At the DFT-PBEsol level, the point defect V_{Cu}⁰ (next to 2 Ag, 6 Co and 4 Cu) in Co3Ag2Cu3 (Cm, monoclinic) (24-atom cell, from the pure elements) shows a formation energy E_f of 1.43 eV.

According to HISS+SOC, InSbSnS(11-20) surface (R3m, rhombohedral) (9.5 Å film) (remark: doubtful: it includes the strain energy of another functional's geometry) has a surface formation energy of 0.23 J m-2.

According to DFT-r2SCAN, Ir10NiPd (I4/mmm, tetragonal) has an average DOS within approximately ±0.4 eV of the Fermi level of 1.055 states/eV per atom and an enthalpy of mixing ΔH_mix from the P4/mmm end members Ir5Ni and Ir5Pd of 13.48 meV/atom.

According to DFT-r2SCAN, ordered ScTiSi0.5Ge0.5 (Imma, orthorhombic) has a crystal density of 4.316 g cm⁻³, a mean nearest-neighbour distance of 2.741 angstrom, an a-axis lattice constant of 5.510 angstrom, a cell length b of 5.510 angstrom, a cell parameter along the c axis of 14.51 angstrom and an average distance from Si to its 9 nearest neighbors of 2.774 angstrom.

At the DFT-r2SCAN level, Co2Si (P63/mmc, hexagonal) shows an average DOS within approximately ±0.4 eV of the Fermi level of 0.864 states/eV per atom.

According to r2SCAN+SOC, the point defect Y_{Ba} in BaPtGa2 (R-3m, rhombohedral) (1 in 8) has an average DOS within approximately ±0.4 eV of the Fermi level of 0.618 states/eV per atom.

According to DFT-r2SCAN, a (111) surface slab of K2VBr6 (about 12 Å thick (on the ordered crystal's own axes)) (remark: doubtful: the average over energy may be far from the value at the Fermi level itself, and can even change the other way) has an average DOS within approximately ±0.2 eV of the Fermi level of 0.521 states/eV per atom.

According to DFT-PBEsol, the point defect V_{Ti}⁰ (site 2 of 5) in ordered Hf0.5Ti3.5CN (Pmm2, orthorhombic) (36-atom cell, from the pure elements) has a formation energy E_f of 4.26 eV.

According to r2SCAN+SOC, the point defect V_{Al}⁰ (11-fold site) in BaPt4Al6 (P-6m2, hexagonal) (33-atom cell) has an average DOS within approximately ±0.4 eV of the Fermi level of 0.365 states/eV per atom.

According to MACE-MPA-0 (machine-learned potential), the point defect V_{Ru}⁰ in RuCo2Al3 (P4/mmm, tetragonal) (24-atom cell, from the pure elements) has a formation energy E_f of 1.18 eV.

At the DFT-r2SCAN level, La2AgAs2O (C2/m) shows a ΔH_f of -1.89 eV atom⁻¹.

At the DFT (LDA) level, ordered MgSe0.5Te0.5(11-20) surface (R3m, rhombohedral) (15.3 Å film) (remark: doubtful: it includes the strain energy of another functional's geometry) shows a surface formation energy of 0.44 J m-2.

At the DFT-HSE06 level, the point defect Bi_{Te} (next to 3 Hf) in a sheet of Hf2TiSe2Te4 (1 in 12) shows an average DOS within approximately ±0.4 eV of the Fermi level of 0.180 states/eV per atom.

At the DFT-PBEsol level, corundum-type Ga2O3(0001) surface (9.0 Å film) shows a conduction band minimum below the vacuum level of 4.07 eV. In experiments on Ga2O3 (C2/m), the electron affinity is 4 eV.

At the DFT-r2SCAN level, Ag5In4(001) surface (P-1, triclinic) (8.8 Å film) shows an average DOS within approximately ±0.2 eV of the Fermi level of 0.401 states/eV per atom.

At the vdW-DF-cx level, V substituting for Mn in MoMnFeAl (P4mm) (1 in 8) (remark: doubtful: it includes the strain energy of another functional's geometry) shows a substitutional energy of 0.58 eV.